DFT results

| compound | method | remark | result |
|---|---|---|---|
| AlAs(110) covered by CuInS2(110) | r2SCAN+rVV10 | - | interfacial separation energy per unit area 1.64 J m-2; minimum distance across the interface 2.30 Å; dipole-induced energy shift at the interface -0.01 eV |
| ZnTe(110) covered by PtSb(10-11) | r2SCAN+rVV10 | this method failed a lab check: work of separation | work of separation (WoS) 0.95 J m-2 |
| Zr5Ge3(10-10) covered by NbRh3(110) | r2SCAN+rVV10 | - | work of separation (WoS) 4.95 J m-2; minimum interfacial distance 2.47 Å; Φ(NbRh3) − Φ(Zr5Ge3) 0.79 eV |
| CuGaSe2(101) covered by V2C(010) | r2SCAN+rVV10 | this method failed a lab check: work of separation | work of separation (WoS) 2.39 J m-2 |